Simulation summary

At the PBEsol + Boltzmann transport level, CdPd (space group P4/mmm) (remark: the same calculation in r2SCAN missed its lab check) shows a phonon-limited resistivity at 295 K (along a) of 4.12 μΩ cm, a phonon-limited resistivity at 295 K (along c) of 2.07 μΩ cm and a phonon-limited resistivity at 295 K (averaged over directions) of 3.10 μΩ cm. According to one-shot HSE06 on r2SCAN+rVV10 orbitals and geometries, a free-standing rutile (P42/mnm) TiO2(100) slab with 6 cation layers (double-sided adsorption, 3 NH3 per side per (2×2) cell of 54 Å²) (remark: not checked against measurements; these methods wrongly put other TiO2 phases below rutile) has an energy relative to the bulk rutile (P42/mnm) phase and free NH3 at 0 K of 16.6 meV per cation. At the RPBE//rev-vdW-DF2 level, Si-terminated TiSi(210) (lattice constants b < c < a) with adsorbed CHCHCHC (remark: the same calculation in rev-vdW-DF2 missed its lab check) shows a formation energy (against CH4(g) and H2(g)) of 5.46 eV. According to LC-ωPBE-D3(BJ)/SMD//B3LYP-D4, aqueous Si-N acid hydrolysis of Si(NH2)F2-NHSiH3 (SiN cluster model) with H3O⁺ (with 3 extra explicit water molecules and 1 M etchant, via an associative route) (remark: this method missed its lab check) has a Gibbs energy of the reactant complex relative to the separated reactants (25 °C) of 31.8 kJ/mol, a Gibbs energy of the first transition state relative to the separated reactants (Si-O forms, 25 °C) of 40.7 kJ/mol, a Gibbs energy of the first intermediate relative to the separated reactants (adduct, 25 °C) of -11.4 kJ/mol, a Gibbs energy of the second intermediate relative to the separated reactants (adduct, 25 °C) of -13.4 kJ/mol, a Gibbs energy of the third transition state relative to the separated reactants (2 H transfers, 25 °C) of -6.5 kJ/mol and a Gibbs energy of the third intermediate relative to the separated reactants (adduct, 25 °C) of -36.0 kJ/mol. At the HSE06 on r2SCAN+rVV10 geometries level, wurtzite GaN with As on 8.33% of the anion sites (stress-free, Ga48N44As4 cell, uniform polarization reversal through the layered hexagonal structure) shows a calculated band gap (at the transition state) of 2.15 eV. According to ωB97M-V/SMD//B3LYP-D4, the aqueous-phase oxidation of GeHF2-SiH3 (a model cluster for SiGe) with H2O2 at the Ge-Si bond (3 additional explicit water molecules, 1 M etchant, stepwise oxidation, alternative to the lowest pathway found) (remark: this method missed its lab check; rough, as a constrained structure stands in for a saddle; ωB97M-V's barriers for Ge and SiGe are far above those from measured etch rates) has a Gibbs energy barrier at 25 °C (largest rise from the reactants or any minimum reached first) of 91.6 kJ/mol. According to r2SCAN, a Si vacancy near the interface of Si4O5N2 on Si(001) (8.9 Å into the Si from interface 2, at a site bonded to 4 Si) (remark: one site in one model; a nearby site is lower; a lower state of another sort isn't counted; the defect moves or rebonds away from this site; the same calculation in HSE06 missed its lab check) has an effective correlation energy U (charge -2) of 0.59 eV. At the optB86b-vdW level, an antiparallel-stacked PtSe2 bilayer in the AbC AcB configuration (compressed along the stacking direction at 2 GPa, stacking written bottom first, anions in caps) (remark: not checked against measurements; sensitive to the choice of valence shells) shows an interlayer spacing between the facing atomic planes of 2.600 Å. At the LAK with a full core hole on r2SCAN geometries level, an O atom (neighbours In at 2.06 Å (which has 5 O), In at 2.06 Å (5 O), In at 2.10 Å (5 O); 3.3 Å from the defect) at an O vacancy (charge 0; the missing O was bonded to 2 In and 1 Ga; nearest metals Ga at 1.6 Å, In at 1.7 Å, In at 2.5 Å, In at 3.5 Å and In at 3.5 Å) in amorphous InGaZnO4 generated with a cooling rate of 270 K/ps (1 eV line broadening, absolute energy scale set by the measured peak of ZnO) (remark: not checked against measurements; a learned potential made the glass) shows a peak cross-section of the O K-edge absorption (1st of 3 peaks) of 0.76 Mb, a peak cross-section of the O K-edge absorption (2nd of 3 peaks) of 0.66 Mb and a peak cross-section of the O K-edge absorption (3rd of 3 peaks) of 0.44 Mb. According to r2SCAN+rVV10, the reaction H(surface) + HBr(g) → Br(surface) + H2(g) on Si(111), H-capped at every top Si atom, with Br in place of 7.8 H per nm² (surface unit cell of 1.15 nm²) (remark: this method missed its lab check on metals) has a mean reaction energy (from zero up to this coverage) of -0.85 eV and a mean reaction energy (from 5.2 per nm² up to this coverage) of -0.75 eV. According to PBEsol on r2SCAN+rVV10 geometries, a wurtzite-structured GaN(0001) thin film with titanium (0001) top and bottom electrodes shorted together (8 cation planes thick, hcp Ti strained to fit the film, single domain) (remark: the same calculation in HSE06 missed its lab check; an electrode reconstructed; an interface reacted; carriers spilled into the film in r2SCAN+rVV10, so barriers and fields reflect a pinned band edge, not the interface; in GaN, electron barriers came out too high and hole barriers too low) has an electron barrier (interface that the polarization points away from) of -0.18 eV, an electron barrier (interface that the polarization points toward) of 0.99 eV, a hole barrier (interface that the polarization points away from) of 2.06 eV and a hole barrier (interface that the polarization points toward) of 0.89 eV. At the HSE06 ΔSCF on r2SCAN geometries level, the vacancy–tin complex (V_O–Sn_Ga) in monoclinic gallium(III) oxide (charge +1, on the O site with 3 Ga at 1.84 to 1.94 Å and the Ga site with 4 O at 1.84 to 1.87 Å, atom: Sn with 3 O at 2.05 to 2.08 Å, part of the defect) (remark: such values missed their lab check, which had only other elements) shows a core-level Sn 3d binding-energy shift (relative to Sn on Ga's site at charge +1) of -0.69 eV. At the HSE06 level, Cl on C's site in 3C-SiC (space group F-43m) (3C polytype, charge +2, spin 1/2, about Td symmetry, nucleus: Cl with 4 Si at 2.30 to 2.31 Å, part of the defect, 2.3 Å from the atom with the most spin) (remark: the cell is far too small for this state) shows a quadrupole coupling eQVzz/h of ³⁵Cl of 0.00 MHz, a net spin on the atom (in its Voronoi cell) of 0.011 electrons, a net s spin on the atom (in its PAW sphere) of 0.010 electrons and a net p spin on the atom (in its PAW sphere) of -0.002 electrons. At the G0W0@r2SCAN + r2SCAN+rVV10 relaxation energies level, a carbon interstitial (C_i) in GeAsSe (space group Pnna) (remark: a lower state may be missing; not converged with the cell's size; not checked against measurements) shows a transition level above valence band (+1/0) of 0.98 eV. According to r2SCAN, an excess nitrogen atom in a-TaN (in one simulation cell, at the highest saddle point of the most favorable long-range diffusion path, 1.96, 2.29 and 2.36 Å from neighboring Ta atoms) (remark: a learned potential made the glass) has an imaginary vibrational frequency of N in the fixed host (lowest of three modes) of 323 cm⁻¹, a vibrational frequency of N in the fixed host (middle of three modes) of 419 cm⁻¹ and a vibrational frequency of N in the fixed host (highest of three modes) of 666 cm⁻¹. At the r2SCAN ΔSCF on r2SCAN+rVV10 geometries level, an Al atom (bonded to 3 N of the surface) of reacted AlCl3 (split into Al (on N) and 3 × Cl (on Si)) on clean β-Si3N4(0001) surface (adsorbed at a surface density of 0.67 × 10¹⁴ per cm²) (remark: its lab check passed, but had no case like this; the surface is metastable, as it has a lower form; its calibration, in a metal, may not carry over; other products may be lower) shows a core-level Al 2p3/2 binding energy (from the vacuum level of the adsorbate-free surface, calibrated to one measured line) of 80.71 eV. According to ωB97M-V without VV10//ωB97X-D3(BJ), gaseous Sn(NH2)2 (name: diamidotin) has a dipole moment of 0.40 D. According to RPBE//rev-vdW-DF2, C6H6 adsorbed on O-precovered Mo(110) with 8.0 O atoms per nm² (1.12 nm² surface supercell) (remark: the same calculation in rev-vdW-DF2 missed its lab check on clean surfaces; the layer rearranges into a higher form than its reference, and a lower one may exist) has an adsorption energy (negative if bound) of 0.04 eV and a change in adsorption energy from the clean surface (positive if weaker) of 0.98 eV. According to PBEsol, P42/nmc HfO2 containing 6.25 cation% Sc, compensating O vacancies on 1.56% and further uncompensated O vacancies on 1.56% of the O sites (stress-free, Hf30Sc2O62 SQS supercell, one configuration) (remark: not checked against measurements; the tetragonal cell is distorted, and is tetragonal only on average) has a shortest edge of the pseudocubic cell of 5.047 Å, a middle edge of the pseudocubic cell of 5.082 Å and a longest edge of the pseudocubic cell of 5.141 Å. According to PBEsol on rescaled r2SCAN geometries, an unsupported (0001) film with a thickness of 1.85 nm, made of tungsten carbide (space group P-6m2) (13 atomic layers, W-terminated on both sides, T = 300 K, transport along [11-20]) (remark: not checked against measurements) has a ballistic conductance per width (Fermi level shifted by -0.2 eV) of 10.6 G₀/nm, a ballistic conductance per width (Fermi level shifted by -0.1 eV) of 9.99 G₀/nm, a ballistic conductance per width (Fermi level shifted by +0.1 eV) of 7.91 G₀/nm and a ballistic conductance per width (Fermi level shifted by +0.2 eV) of 7.55 G₀/nm. According to HSE06 + Boltzmann transport with a constant mean free path, Pd2LaSi2 (space group I4/mmm) (cell and coordinates from the r²SCAN meta-GGA) (remark: the same calculation in r2SCAN missed its lab check) has an apparent carrier density from the size of the mean Hall coefficient at 295 K of 10.4 ×10²² cm⁻³ and a Hall mobility at 295 K per nm of mean free path of 0.490 cm²/(V s). According to r2SCAN-D4//ωB97X-D3(BJ), gaseous Ga(NHMe)3 (name: tris(methylamido)gallium) (remark: not checked against measurements) has an adiabatic ionization energy of 7.50 eV. At the optB88-vdW//rev-vdW-DF2 level, the reaction Si3H8* + I* → SiH3SiH2SiH2* + HI* on Si-terminated ZrSi2(021) (axes c < a < b) (remark: the same calculation in rev-vdW-DF2 missed its lab check; a pose with a barely broken bond is lower; the barrier may be too low, as DFT didn't follow the whole path) shows an activation barrier from the separately adsorbed reactants of 1.54 eV. According to rev-vdW-DF2, IrCl(CO)2 adspecies on the Si-terminated (011) surface of IrSi (cell axes b < a < c) has a shortest bond from adsorbate Ir to surface Si of 2.27 Å, a shortest bond from adsorbate Ir to surface Ir of 2.78 Å, a shortest bond from adsorbate Cl to surface Si of 2.18 Å, a longest Ir-C bond length within the adsorbate of 1.90 Å, a C-O bond length within the adsorbate of 1.15 Å and a Ir-Cl bond length within the adsorbate of 2.71 Å.